Calculated properties

| Compound | System | Functional | Remark | Result |
|---|---|---|---|---|
| a-InGaZnO4 (cooling rate 270 K/ps) | In atom (bonded to 6 O; 2.79 Å from the defect) at interstitial H (charge +1; as a hydroxyl; nearest metals Ga at 2.5 Å, Ga at 2.6 Å, Ga at 2.7 Å, In at 2.8 Å and Zn at 2.8 Å) | r2SCAN | such values missed their lab check, which had only other elements; a learned potential made the glass | C_Q (e²qQ/h) of ¹¹⁵In 134 MHz; electric field gradient asymmetry parameter 0.38 |
| amorphous In-Ga oxide (In:Ga = 2:1) | In atom (bonded to 6 O at 2.08 to 2.51 Å), defect-free, quenched sample 1 | HSE06 on r2SCAN geometries | such values missed their lab check, which had only other elements; a learned potential made the glass; the sign means little, as η is near 1 | C_Q (e²qQ/h) of ¹¹⁵In -213 MHz |